Computed values

| crystal | space group | case | functional | remark | result |
|---|---|---|---|---|---|
| ferroelectric orthorhombic HfO2 | - | zirconium–yttrium defect pair (Zr_Hf–Y_Hf), charge +1, spin 1, about C1 symmetry, nucleus: Y with 7 O at 2.14 to 2.42 Å, part of the defect, 4.63 Å from the atom with the most spin | PBEsol on HSE06 geometries | the electron may be partly the host's own | N↑ − N↓ in the atom's Voronoi cell 0.003 electrons |
| cubic NiAl | Pm-3m | in tension along [221], other stresses relaxed | r2SCAN | this method missed its lab check; in r2SCAN an instability sets in before the peak | theoretical tensile strength, taken at the first true-stress peak 25.2 GPa; ideal strength normalized by Young's modulus 0.094 |
| the reaction (MeCp)* → cyclo[C(CH2)CHCHCHCH]* + H* on Si-terminated HfSi(210) (axes b < c < a) | - | - | harmonic transition-state theory on RPBE//rev-vdW-DF2 | - | log10 of the rate constant of the forward reaction in s⁻¹ at 200 °C 0.0; log10 of the rate constant of the forward reaction in s⁻¹ at 300 °C 2.1; log10 of the rate constant of the forward reaction in s⁻¹ at 400 °C 3.7; log10 of the reverse rate constant in s⁻¹ at 300 °C, per site at unit coverages 6.5 |
| bixbyite In2O3 | Ia-3 | Ir on In's site, charge +2, spin 1, on the In site with 6 O at a mean 2.18 Å, about Ci symmetry | HSE06 | - | total spin-up minus spin-down population of the In atoms 0.04 electrons; total spin-up minus spin-down population of the Ir atoms 1.26 electrons; total spin-up minus spin-down population of the O atoms 0.70 electrons |
| clean β-Si3N4(0001) surface | - | etch step CF4(g) → CF2 (on 1 N) + 2 F (each on 1 Si), with the surface's Si-N formed (CF4 breaking its C-F bond), 1.50 nm² cell | transition-state theory on rev-vdW-DF2//r²SCAN+rVV10 | not checked against measurements; the surface is metastable, as it has a lower form | log10 of the gas-surface reaction rate per open site in s⁻¹ at 1 Torr and 25 °C, gas phase as the initial state -0.5; log10 of the gas-surface reaction rate per open site in s⁻¹ at 1 Torr and 250 °C, gas phase as the initial state 0.9; log10 of the gas-surface reaction rate per open site in s⁻¹ at 1 Torr and 600 °C, gas phase as the initial state 1.9; base-10 logarithm of the forward rate constant in s⁻¹ at 25 °C, with the adsorbed state as the initial state 7.4; base-10 logarithm of the forward rate constant in s⁻¹ at 250 °C, with the adsorbed state as the initial state 10.0 |
| hexagonal VSi2 | P6222 | free-standing (0001) nanofilm (thickness 1.9 nm), 9 atomic layers | RPBE on rescaled r²SCAN geometries | - | Fermi-level DOS per atom 0.621 states/(eV atom) |
| O_i in the interfacial region of Al2O3 on Si(001) | - | 0.7 Å into the Si from interface 2, the lower (001) face of Si against Al2O3, bonded to 2 Si at charge 0 | HISS | one site in one model; shallow levels aren't counted | charge state stable for all Fermi levels in the Si band gap 0.00 e |
| O vacancy with 2 neighboring O replaced by 2 N, near the a-SiO2/a-InGaZnO4 interface | - | 3.3 Å into the amorphous InGaZnO4 from interface 1 | HSE06 | one site in one model; a metastable level; this method missed its lab check | thermodynamic charge-state transition energy (+1/0) measured from the valence band top of amorphous InGaZnO4 1.32 eV |
| aqueous conversion of [Sr(C3H3O4)(H2O)6]⁺ (dodecahedral, singlet, ligand bound by 2 carboxyl O, protonated at carboxyl O) to [Sr(C3H3O4)(H2O)7]⁺ (square antiprismatic, singlet, ligand bound by 1 carboxyl O, protonated at carboxyl O) | - | balanced by liquid water; ligand, in any protonation state: malonate | ωB97M-V/SMD//B3LYP-D4 with no outer waters | not checked against measurements | standard ΔG at 25 °C 4.3 kJ/mol |
| a-GaZnO (Ga:Zn = 1:2) | - | Ga atom (bonded to 4 O; 3.64 Å from the defect) at interstitial H (charge -1; as H on metal; nearest metals Ga at 1.6 Å, Zn at 2.9 Å, Zn at 3.1 Å, Ga at 3.2 Å and Zn at 3.4 Å) | HSE06 on r²SCAN geometries | such values missed their lab check; a learned potential made the glass; usually not the lowest form at this charge; the sign means little, as η is near 1 | ⁷¹Ga quadrupolar coupling constant C_Q 16.2 MHz |
| O interstitial (O_i) near the interface, o-Hf0.5Zr0.5O2(100) on a-SiO2 | - | 1.6 Å into the orthorhombic Hf0.5Zr0.5O2 from interface 2, bonded to 2 Hf + 1 O + 1 Zr at charge +2, bonded to 1 Hf + 2 Zr at charge -2, Fermi level at the VBM of orthorhombic Hf0.5Zr0.5O2, against O2 molecules | HSE06 | one site in one model; includes a wider rearrangement of the stack; the defect moves or rebonds away from this site; not checked against measurements | formation energy of the -1 charge state 3.81 eV; formation energy of the -2 charge state 5.23 eV |
| reaction HfCpCl3* + H* → HfCl3* + CpH* on Hf/N-terminated HfN(100) | - | - | optB88-vdW//rev-vdW-DF2 | this method puts whole depositions too far uphill | reaction energy with each species adsorbed separately 1.02 eV |